Simulation summary

MgCdTe2 in P-4m2, +1.2% biaxial strain in the (001) plane by PET-OMAD-S+D3(BJ) (machine-learned potential) -> energy relative to the unstrained structure 0.844 meV per atom, direction-averaged in-plane stress σip (positive for tension) 0.367 GPa
ordered PbCdS1.5Te0.5 in Pm, +4.5% uniaxial strain along [010], other dimensions held by r²SCAN -> energy relative to the unstrained structure 9.956 meV per atom, applied uniaxial stress (σ > 0 for tension) 2.269 GPa
ordered Sc0.25In0.5Al0.25N in R-3m, +3.6% biaxial strain in the (0001) plane, other dimensions held by PET-OMat-S (machine-learned potential) -> energy relative to the unstrained structure 39.23 meV per atom, direction-averaged in-plane stress σip (positive for tension) 14.14 GPa
ordered Hg0.6Zn0.4Te in I-4m2, +2.4% uniaxial strain along [001], other dimensions held by BEEF-vdW -> energy relative to the unstrained structure 2.642 meV per atom, applied uniaxial stress (σ > 0 for tension) 1.036 GPa
Cd3Zn3S2Te4 in Cm, +0.5% biaxial strain in the (001) plane by GGA-PBEsol -> energy relative to the unstrained structure 0.392 meV per atom, direction-averaged in-plane stress σip (positive for tension) 0.451 GPa
scandium rhodium telluride ScRhTe in F-43m, +2.25% biaxial strain in the (001) plane by GGA-PBEsol -> energy relative to the unstrained structure 11.98 meV per atom, direction-averaged in-plane stress σip (positive for tension) 4.064 GPa
LaIrH6 in R-3m, +2.4% biaxial strain in the (11-20) plane, other dimensions held by MACE-MPA-0 (machine-learned potential) -> energy relative to the unstrained structure 5.428 meV per atom, direction-averaged in-plane stress σip (positive for tension) 3.657 GPa
indium gallium phosphide InGa2P3 in P3m1, +1.6% biaxial strain in the (0001) plane by GFN1-xTB (tight binding) -> energy relative to the unstrained structure 5.067 meV per atom, direction-averaged in-plane stress σip (positive for tension) 2.124 GPa
ordered ZnS0.5Te0.5 in P-4m2, -1.6% uniaxial strain along [001] by PET-OMAD-S+D3(BJ) (machine-learned potential) -> energy relative to the unstrained structure 0.983 meV per atom, applied uniaxial stress (σ > 0 for tension) -0.808 GPa
Cs2K2ZnP2 in R-3m, +1.5% biaxial strain in the (11-20) plane, other dimensions held by GGA-PBEsol -> energy relative to the unstrained structure 1.922 meV per atom, direction-averaged in-plane stress σip (positive for tension) 0.534 GPa
Mn2CoAl intermetallic in F-43m, +1.5% biaxial strain in the (110) plane by r2SCAN+rVV10 -> energy relative to the unstrained structure 5.345 meV per atom, direction-averaged in-plane stress σip (positive for tension) 4.348 GPa
Th2N2Se in P-3m1, +1% uniaxial strain along [1-100] by PET-OMat-S (machine-learned potential) -> energy relative to the unstrained structure 0.863 meV per atom, applied uniaxial stress (σ > 0 for tension) 1.373 GPa
ordered Sn0.25Ge0.75 in P-4m2, +1.12% shear strain between [110] and [001] by PET-MAD-S 1.6 (machine-learned potential) -> energy relative to the unstrained structure 0.371 meV per atom, shear stress 0.402 GPa
Zr3SSe5 in P3m1, -1% biaxial strain in the (0001) plane by PET-OMat-S+D3(BJ) (machine-learned potential) -> energy relative to the unstrained structure 1.993 meV per atom, direction-averaged in-plane stress σip (positive for tension) -1.356 GPa
3R-tungsten(IV) sulfide in R3m, -2.4% uniaxial strain along [1-100] by rVV10 -> energy relative to the unstrained structure 7.368 meV per atom, applied uniaxial stress (σ > 0 for tension) -5.363 GPa
PdPbF6 in R-3, -2% biaxial strain in the (0001) plane by PET-MAD-S 1.6+D3(BJ) (machine-learned potential) -> energy relative to the unstrained structure 1.787 meV per atom, direction-averaged in-plane stress σip (positive for tension) -0.987 GPa
ZnTe in P6422, +1.2% biaxial strain in the (11-20) plane by GGA-PBEsol -> energy relative to the unstrained structure 2.110 meV per atom, direction-averaged in-plane stress σip (positive for tension) 1.211 GPa
rock-salt CaO in Fm-3m, +1.8% shear strain between [110] and [001] by PET-OMat-S+D3(BJ) (machine-learned potential) -> energy relative to the unstrained structure 1.006 meV per atom, shear stress 1.282 GPa
tetragonal BaO2 in I4/mmm, +3% shear strain between [001] and [110] by WC -> energy relative to the unstrained structure 1.223 meV per atom, shear stress 0.819 GPa
Ga2BN2P in Imm2, +1% uniaxial strain along [001] by r²SCAN -> energy relative to the unstrained structure 0.903 meV per atom, applied uniaxial stress (σ > 0 for tension) 2.554 GPa
francium cadmium hydride Fr2CdH4 in I4/mmm, +1.8% shear strain between [001] and [110] by PET-MAD-S 1.6+D3(BJ) (machine-learned potential) (remark: doubtful: it relaxed to a cell whose proportions differ from the given one's by over 8%) -> energy relative to the unstrained structure 0.798 meV per atom, shear stress 0.584 GPa
ordered MgSe0.5Te0.5 in I-42d, +1.5% biaxial strain in the (100) plane, other dimensions held by PET-OMat-S (machine-learned potential) -> energy relative to the unstrained structure 3.589 meV per atom, direction-averaged in-plane stress σip (positive for tension) 1.192 GPa
Ta3Nb3As3Sb2P in C2, -2.25% biaxial strain in the (001) plane, other dimensions held by r2SCANh -> energy relative to the unstrained structure 26.35 meV per atom, direction-averaged in-plane stress σip (positive for tension) -10.88 GPa
rubidium copper iodide Rb3CuI2 in Immm, +1% biaxial strain in the (001) plane by GGA-PBEsol -> energy relative to the unstrained structure 0.441 meV per atom, direction-averaged in-plane stress σip (positive for tension) 0.166 GPa